First-principles data

Ag2Cr2S6Si (C2/m), (010) surface plane, 10.2 Å thick; HSE12 (remark: not the ground state); electron affinity (EA) 4.1 eV
Co4Pt4Ni (I4/mmm), Cu substituting for Pt, 1 in 12; r²SCAN; DOS within ~0.4 eV of EF 0.857 states/eV per atom; spin polarization around the Fermi energy -56.66 %; total spin moment ms of the cell 29.26 μB; largest on-site spin moment 2.048 μB